Simulation summary

1. Y16Co4Al48C in Imm2, ISPIN = 1: r2SCAN cell volume per atom 18.3 Å^3/atom
2. BaHf7RuO16 in P1: r2SCAN (remark: the magnetic order is undecided) net spin moment 0.16 μB/atom
3. Y3Bi8ScTa4O28 in P2/m: r2SCANh net spin moment 0.00 μB/atom
4. alpha-KGdW2O8: r2SCAN+U cell volume per atom 13.4 Å^3/atom
5. Fe2(C2O4)(HPO4)2·2H2O in P-1: r2SCAN+U+rVV10 shear modulus 23 GPa, modulus of elasticity 60 GPa
6. SnSe5 in C2/m, hydrogen interstitial defect: r2SCAN+rVV10, against HSE06's band edges defect formation energy of interstitial hydrogen in the +1 charge state for EF at the top of the valence band 0.43 eV
7. chalcopyrite AgInS2 in I-42d: r2SCAN+rVV10 E_f -0.55 eV atom⁻¹
8. Ta4SiC2 in Cmcm: PBEsol net spin moment 0.00 μB/atom
9. BaO3 in Aea2: HSE06 smallest HSE06 direct gap between the first and second conduction bands near the band edge (up to 5 eV) 0.32 eV
10. Cu16Al16TeSe16S15 in C2: r2SCANh calculated Eg 2.53 eV
11. Be8Al8MoSi7N24 in P1: r2SCAN shear modulus 146 GPa, modulus of elasticity 359 GPa
12. Ge2SeS in P2_1/m: r2SCAN+rVV10 calculated density 4.76 g/cc, ΔE vs. competing phases 30 meV atom⁻¹, cohesive energy per atom 3.72 eV atom⁻¹
13. BiSbTe2S in R3m: optB86b-vdW cell volume per atom 30.7 Å^3/atom
14. Co16FeGe7O32 in Cm: HSE06 cell volume per atom 10.3 Å^3/atom
15. AgCdInSe3(103) surface in I-42d: r2SCAN+rVV10 E_surf 0.48 J m⁻²
16. TbRhSn in P-62m: r2SCAN cell volume per atom 21.0 Å^3/atom
17. Sr2MgWO6 in P21/c: r2SCAN calculated density 6.43 g/cc, ΔE vs. competing phases -55 meV atom⁻¹, cohesive energy per atom 6.05 eV atom⁻¹
18. Sc5N4 in R-3m: r2SCAN+rVV10 shear modulus 89 GPa, modulus of elasticity 225 GPa
19. ZnAlPSe in R3m: r2SCAN+rVV10 calculated density 3.94 g/cc, ΔE vs. competing phases 8 meV atom⁻¹, cohesive energy per atom 3.69 eV atom⁻¹
20. Mn3Ru(001) surface in Cmcm: r2SCAN E_surf 1.95 J m⁻²
21. DyMgCo in Cmcm: r2SCAN (remark: 4f moments left out) maximum local magnetic moment 1.47 Bohr magnetons, magnetization 0.00 T, magnitude of the spin polarization at the Fermi level 0.00 %, min(E_non-FM) − EFM -36 meV per magnetic atom
22. In2TeSe4 in C2/m: r2SCAN+rVV10 cell volume per atom 28.7 Å^3/atom
23. α-Sr2V2O7 in P-1: r2SCAN bulk elastic modulus 58 GPa
24. BaIr2O6(02-21) surface in R3: RPBE Cl adsorption energy (RPBE) -1.54 eV